First-principles data

1. H-terminated Ge(110) (one H per surface Ge atom), etch step (*Ge)(*GeH)2Ge• + CCl4(g) → (*Ge)(*GeH)2GeCl + CCl3(g) (the dangling bond taking Cl from CCl4), in-plane cell area of 1.36 nm²: transition-state theory on rev-vdW-DF2//r2SCAN+rVV10 (remark: r2SCAN+rVV10 missed its lab check on barriers; semilocal DFT tends to lower or remove radicals' barriers) log10 of the forward rate per vacant site (s⁻¹) from the gas at a reactant partial pressure of 1 Torr and 600 °C 3.8
2. SiO<sub>2</sub>(101) (α-cristobalite, 4.9 F/nm²), etch step (*O)SiF3 + CF3(g) → *O• + SiF3(CF3)(g) (CF3• breaking the last Si-O back bond, from the Si side; once the site has reacted with 2 HF), in-plane cell area of 1.63 nm²: transition-state theory on rev-vdW-DF2//r2SCAN+rVV10 (remark: r2SCAN+rVV10 missed its lab check on barriers; a lower path may exist; semilocal DFT tends to lower or remove radicals' barriers; the products lie above the transition state) log10 of the forward rate per vacant site (s⁻¹) from the gas at a reactant partial pressure of 1 Torr and 25 °C -33.6, log10 of the forward rate per vacant site (s⁻¹) from the gas at a reactant partial pressure of 1 Torr and 250 °C -18.5, log10 of the forward rate per vacant site (s⁻¹) from the gas at a reactant partial pressure of 1 Torr and 600 °C -10.2, log base 10 of the per-second reaction rate constant of the adsorbed species at 25 °C -24.0